DFT results

[LDA] GaSb [#107], at 1.5 GPa: density of states at the Fermi energy = 0.509 states/eV per atom, Fermi velocity averaged over the Fermi surface = 8.790 10⁵ m/s